Calculated properties

Calculations on BaCaPt4 [F-43m] with r2SCAN meta-GGA yield an electronic DOS at the Fermi energy of 0.75 per eV per atom.
Calculations on Ca<sub>2</sub>NiPdN [#123] with r2SCAN meta-GGA yield a mean atoms-in-molecules (AIM) basin volume for Ca of 13.1 Å^3, a mean atoms-in-molecules (AIM) basin volume for Ni of 16.9 Å^3, a mean atoms-in-molecules (AIM) basin volume for Pd of 30.8 Å^3 and a mean atoms-in-molecules (AIM) basin volume for N of 13.4 Å^3.